First-principles data

compound, case, method, remark, d_min(Ta–N) [Å], Ta-N bond length (max) [Å], Ta–O(ads) bond length [Å], minimum Ta–C bond distance to the adsorbed species [Å], d_max(Ta–C_ads) [Å]
"bare θ-TaN(0001), ending in Ta", "surface Ta atom (bonded to 3 N, and to O and 2 C of the adsorbate; 0.1 Å above the adsorbate-free surface's top heavy atom) beside reacted Mo(CO)6 (split into C5MoO5 (on Ta) and CO (on Ta)), surface coverage 1.12 nm⁻²", r²SCAN+rVV10, "the surface is metastable, as it has a lower form; other products may be lower", 2.22, 2.32, 2.21, 2.25, 2.27